DFT results

According to rev-vdW-DF2, Ni(CH2CHCH2)Cp adsorbed on Al/Ni-terminated NiAl(110) has a length of the longest Ni-C bond within the adsorbed species of 2.15 Å and a maximum C–C bond distance in the adsorbate of 1.44 Å.